DFT results

formula & symmetry & method & formation energy [eV per atom] \\
\hline
SrMg5Zn12N12 & P-31m & r²SCANh & -0.31 \\